First-principles data

B2GP-PLYP-D3(BJ)//ωB97X-D3(BJ) gives the gas-phase ion-pair formation e⁻ + Se(NMe2)(OH) → Se(NMe2)⁺ + OH⁻ + e⁻ (remark: not checked against measurements) a thermodynamic threshold (T = 0 K) of 8.42 eV. rev-vdW-DF2 gives the reaction RhCp(CO)2* → RhCp(CO)* + CO* on Rh(111) (remark: it probably has a faster way to split) a transition-state Rh–C bond length for the bond being broken of 2.53 angstrom, a magnitude of the TS imaginary frequency with the slab atoms held fixed of 106 cm⁻¹, a net Bader charge on the adsorbate in the activated complex of -0.03 e and a zero-point energy correction to the forward activation energy of -0.01 eV. r2SCAN+rVV10 predicts that the etch step *NH + HCl(g) → Cl (on 1 Ta) + *NH-H (HCl splitting its H-Cl bond; once the site has reacted with 1 HCl) on bare cubic TaN(100), distorted (in-plane supercell area: 1.54 nm2) (remark: the ideal slab's distortion is peculiar to this cell) has a zero-point vibrational energy correction to the barrier from the adsorbed state of -0.07 eV, a ZPVE correction to the saddle-point energy relative to isolated reactants of -0.02 eV, a zero-point vibrational energy correction to the adsorption energy before reaction of 0.04 eV and a ΔE_ZPE for the reaction, from isolated reactants to product of 0.19 eV. RPBE//rev-vdW-DF2 predicts that an adlayer of atomic B on Cu(111) (0.9 nm² cell) (remark: lies above a mixture of thinner and denser layers in rev-vdW-DF2) has a mean formation energy per adsorbate at 17.7 per nm², against BH3(g) and H2(g) of -0.50 eV and a mean formation energy per adsorbate at 22.2 per nm², against BH3(g) and H2(g) of -0.53 eV. PBE0-D3(BJ)//ωB97X-D3(BJ) gives electron ionization of gaseous Ta(GeH3)Cl4 with neutral loss of TaCl4 to leave GeH3⁺ and 2 free electrons (remark: not checked against measurements) a thermodynamic threshold (T = 0 K) of 9.82 eV. r²SCAN predicts that one N atom replacing one O atom in a-InGaZnO4 at a reduced density of 5.53 g/cm³ (for E_F at the conduction band minimum and ½N2 and ½O2 reservoirs, at the oxygen site formerly bound to zinc at 1.84 and 1.87 Å and indium at 2.11 Å) (remark: a learned potential made the glass; not checked against measurements, and a related check on crystals missed; a single hole may be bound too weakly; one site in one model; may include the glass's own relaxation) has a ΔE_f (charge 0) of 4.33 eV. HSE06 predicts that a silicon dangling bond with three silicon neighbors after hydrogen addition, close to the interface of Al2O3 with Si(001) (0.6 Å deep in Si, interface 2, bottom Si(001)/Al2O3 interface) (remark: one site in one model; a lower structure may be missing; this method missed its lab check) has a binding energy of H relative to a free H atom (positive if bound), charge state 0 before and after binding of 3.47 eV, an E_bind (isolated H atom reference, E_F = E_VBM(Si), > 0 if bound) of 3.45 eV, an energy gained on binding a free hydrogen atom when the Fermi level lies at silicon mid-gap of 3.47 eV and a BE relative to gas-phase atomic H (E_C − E_F = 0 in Si, positive = favorable binding) of 3.11 eV. TASK predicts that an O vacancy near the interface of amorphous HfO2 on amorphous InGaZn4O7 (5.4 Å into the amorphous HfO2 from interface 1, at a site bonded to 3 Hf) (remark: one site in one model; shallow levels aren't counted; the defect moves or rebonds away from this site; a lower structure may be missing) has a stable charge state across the a-InGaZn4O7 band gap of 2 e. RPBE//r2SCAN+rVV10 predicts that the reaction In* + 3 F* + pyridine(g) → In vacancy + InF3(py)(g) (py = pyridine) at a top In atom (originally bonded to 3 O and 3 F) on F-terminated bixbyite In2O3(111) (3.4 F nm⁻²) (in-plane supercell area: 1.78 nm2) (remark: not checked against measurements) has an overall reaction energy, normalised to the number of atoms removed of 2.67 eV. r²SCAN gives cobalt segregated at the Ru(0001)∥Si-terminated 3C-SiC(111) coincidence interface (solute on the most compressed Ru site, one per 0.76 nm², 4:3 cell match, 30° rotation, SiC strain 1.4% and 1.4%) (remark: not checked against measurements; an idealized interface, with no sites tried inside the SiC) an E_seg relative to a substitutional site in bulk Ru (negative if bound) of -0.10 eV. B2GP-PLYP-D3(BJ)//ωB97X-D3(BJ) gives the gas-phase dissociative ionization e⁻ + SnMe3(CF3) → SnMe3 + CF3⁺ + 2 e⁻ (remark: not checked against measurements) a thermodynamic threshold (T = 0 K) of 12.08 eV. r2SCAN+rVV10 gives interstitial Fe in AlSb in F-43m (remark: a lower state may be missing) a number of unpaired electrons (q = +1) of 3, a number of unpaired electrons (q = 0) of 2, a number of unpaired electrons (q = -1) of 3, a μ_Fe in the PAW sphere at defect charge state q = +1 of 2.83 μB, a μ_Fe in the PAW sphere at defect charge state q = 0 of 2.27 μB and a μ_Fe in the PAW sphere at defect charge state q = -1 of 2.48 μB. PBEsol gives YNi4B in P6/mmm a unit-cell parameter a of 4.9119 angstrom and a lattice constant c of 6.8751 angstrom. HSE06 ΔSCF on r2SCAN geometries predicts that N on Si's site next to S on Si's site in diamond cubic Si in Fd-3m (charge +1, atom: Si with 1 S at 2.31 Å and 3 Si at 2.33 to 2.37 Å, 2.3 Å from the defect) (remark: such values missed their lab check; one k-point can split like atoms by about 0.3 eV; the frozen core may make Si's shifts 10 to 20% too large) has a ΔBE(Si 2p) vs. defect-free bulk of 1.21 eV. r2SCAN+rVV10 predicts that a short-circuited metal-ferroelectric-metal capacitor with (001)-oriented Pca21 ZrO2 and WSi2(110) electrodes (8 cation planes thick, tetragonal WSi2 strained to fit the film, abrupt single-domain model, polarization counted from cubic fluorite, planes counted from the interface that the polarization points away from) (remark: not checked against measurements; the electrode is strained by up to 7.2%) has an out-of-plane polar displacement of cations relative to anions in cation layer 2 of 0.33 angstrom, an out-of-plane polar displacement of cations relative to anions in cation layer 3 of 0.34 angstrom, an out-of-plane polar displacement of cations relative to anions in cation layer 4 of 0.34 angstrom, an out-of-plane polar displacement of cations relative to anions in cation layer 5 of 0.35 angstrom, an out-of-plane polar displacement of cations relative to anions in cation layer 6 of 0.36 angstrom and an out-of-plane polar displacement of cations relative to anions in cation layer 7 of 0.37 angstrom. optB88-vdW//r2SCAN+rVV10 gives the reaction MoOF4 → MoOF3* + F* at a full inhibitor layer of aniline (bound by aniline + OH* → C6H6N* + H2O; 4.5 per nm²) on amorphous Al2O3 with 7.2 OH per nm² (1.11 nm² cell) (remark: not checked against measurements; in the adsorbed product the ligand only bridges to the surface; one patch of a glass that a learned potential made; the slab has a lower form) an energy change of reaction from isolated reactants to adsorbed products of -0.10 eV.